Formula & Space group & Functional & Result \\
\hline
CeLi2MnO4 & I-4m2, no. 119 & r²SCAN+U & calculated lowest direct bandgap 1.58 eV \\
NiO4Ta & I41md, no. 109 & DFT-r2SCAN & largest site-resolved magnetic moment 0.97 μB; μ_0M 0.18 T; ferromagnetic stabilization energy relative to the lowest competing magnetic order 28 meV per magnetic atom \\